Simulation summary

Pt2Cu3Zn3 (space group Pmmm), neutral Cu-on-Pt antisite, 32-atom cell by r²SCAN => mean outward relaxation of the nearest neighbours around the defect -0.023 angstrom, largest host-atom relaxation distance 0.037 angstrom